Simulation summary

| Formula | Symmetry | Case | Method | Result |
|---|---|---|---|---|
| InSnSb2 | R-3m | gallium-for-indium substitution, 1 in 7 | HSE06 hybrid DFT | density of states within about 0.4 eV of the Fermi energy 0.446 states/eV per atom |
| Sr2Pt4Ga3As | C222 | - | DFT (PBEsol) | density of states within about 0.4 eV of the Fermi energy 0.393 states/eV per atom |
| NbW3S6Te2 | Cm | neutral vacancy on the sulfur sublattice (site 4 of 6), 24-atom cell | MS0 | density of states within about 0.4 eV of the Fermi energy 0.349 states/eV per atom |
| Ta5Ti3Si8 | Cm | - | LAK | density of states within about 0.4 eV of the Fermi energy 0.463 states/eV per atom |
| Sc2ZnAl | P4/mmm | - | DFT-LDA | density of states within about 0.4 eV of the Fermi energy 0.629 states/eV per atom |
| Zn2Cr3O8 | C2/m | aluminum-for-zinc substitution, 1 in 4 | r2SCAN meta-GGA | density of states within about 0.4 eV of the Fermi energy 0.283 states/eV per atom; spin polarization around the Fermi energy 100 %; net spin magnetic moment per cell 13 Bohr magnetons; highest spin magnetic moment among all atomic sites 2.041 Bohr magnetons |
| ErCo2Si2 | I4/mmm | aluminum-for-silicon substitution, 25% Al | DFT (PBEsol) | density of states within about 0.4 eV of the Fermi energy 1.398 states/eV per atom; spin polarization around the Fermi energy -61.89 %; net spin magnetic moment per cell 5.314 Bohr magnetons; highest spin magnetic moment among all atomic sites 2.627 Bohr magnetons |
| LaPt4Zn | F-43m | - | TM | density of states within about 0.4 eV of the Fermi energy 0.405 states/eV per atom |
| LaNiGe3 | I4mm | Si substituting for Ge (5-fold site), 1 in 15 | HSE06 hybrid DFT | density of states within about 0.4 eV of the Fermi energy 0.201 states/eV per atom |
| TiAgCuAl | P4mm | neutral aluminum-on-silver antisite, 32-atom cell | HSE06 hybrid DFT | density of states within about 0.4 eV of the Fermi energy 0.413 states/eV per atom |
| Pt2B | P63/mmc | ruthenium-for-platinum substitution, 1 in 16 | r2SCAN+SOC | density of states within about 0.4 eV of the Fermi energy 0.491 states/eV per atom |
| Y2Co3AlGe4 | P-4m2 | gallium-for-aluminum substitution, 1 in 4 | DFT (PBEsol) | density of states within about 0.4 eV of the Fermi energy 0.673 states/eV per atom; spin polarization around the Fermi energy -2.62 %; highest spin magnetic moment among all atomic sites 0.106 Bohr magnetons |